DFT results

ordered Sc0.5Ga0.25Al0.25N (P4/mmm) by WC → directional harmonic mean hole mass ⟨1/m_h*⟩⁻¹ 0.260 mₑ
VNi2Al3 (P4/mmm) by OFR2 → D(E) averaged from about 0.2 eV below to about 0.2 eV above E_F 0.445 states/eV per atom
Y3Sc2GaN6 (P3m1) by DFT (PBEsol) → lowest Γ-point phonon frequency excluding acoustic modes (imaginary reported as negative) 69.51 cm⁻¹, lattice thermal conductivity at 300 K, averaged over x, y and z 4.156 W m⁻¹ K⁻¹, basal-plane (⊥ c) lattice thermal conductivity at T = 300 K 4.670 W m⁻¹ K⁻¹, average lattice thermal conductivity of the isotopically pure crystal at 300 K 4.160 W m⁻¹ K⁻¹
VNbCN (R-3m) by SevenNet-l3i5 (machine-learned potential) → enthalpy of formation -0.7 eV atom⁻¹
CsK2I3 (P-3m1), in the unit cell of RbK2I3 by DSH → calculated smallest direct gap 6.598 eV
ordered YBr2I0.5Cl0.5 (Cm) by r²SCAN+D3(BJ) (remark: doubtful) → electron effective mass 1.03 mₑ
ordered CsK0.5Rb0.5O2Cl (Cm) by DFT (PBEsol) (remark: doubtful: the average over energy may be far from the value at the Fermi level itself, and can even change the other way) → D(E) averaged from about 0.4 eV below to about 0.4 eV above E_F 1.049 states/eV per atom
MgAl2TiO6 (R-3) by DFT (PBEsol) → static dielectric constant κ 18
ordered Mg0.2Hg0.4Zn0.4S (Imm2) by PET-OMAD-S (machine-learned potential) (remark: without LO-TO splitting) → highest optical phonon frequency at Γ 378 cm⁻¹
Na2LiRhCl6 (R3) by DFT (PBEsol) → lowest Γ-point phonon frequency excluding acoustic modes (imaginary reported as negative) 58.66 cm⁻¹, average high-frequency dielectric constant 3.119, direction-averaged n(0) 1.766, refractive index difference n_e − n_o -0.149
AgNbSe3 (Cmcm) by HSEsol → D(E) averaged from about 0.2 eV below to about 0.2 eV above E_F 0.033 states/eV per atom
NiPt (R-3m), +2.25% biaxial strain in the (10-10) plane, other dimensions held by rev-vdW-DF2 → calculated bandgap energy 0.0 eV [experimental value: unstrained Pt0.5Ni0.5 (alloy, disordered fcc, Fm-3m): band gap = 0 eV (a metal, no gap)]